{"compound": "struvite-type TlMgPO₄·6H₂O", "method": "r2SCAN+rVV10 shifted to the HSE06 gap", "photon energy hν at the 1 per micron onset of direct absorption [eV]": 6.27, "theoretical onset energy in excess of the band gap E_g [eV]": 0.15, "photon energy hν at the 10 per micron onset of direct absorption [eV]": 6.41, "direct contribution to the absorption coefficient at 589 nm [per μm]": 0.00, "ideal solar cell efficiency η (thickness L = 0.5 μm, direct absorption) [%]": 0.0}
{"compound": "Mn₂GaSe₄", "space_group": "Fd3̄m, No. 227", "method": "r2SCAN", "imaginary part of the interband dielectric function at 3 eV": 8.4, "imaginary part of the interband dielectric function at 5 eV": 7.8}